Computed values

[DFT (PBE)] rhombohedral gallium indium oxide (GaInO3) (R3c), (0001)-plane biaxial strain: +3%, cell clamped out of plane (remark: doubtful): reciprocal of the direction-averaged inverse hole effective mass = 1.773 m₀, E_strained − E_unstrained = 24.94 meV/atom
[HSE06@PBE] HfSnSSe3 (P3m1), -1.5% biaxial strain in the (0001) plane: calculated direct gap E_g,dir = 1.610 eV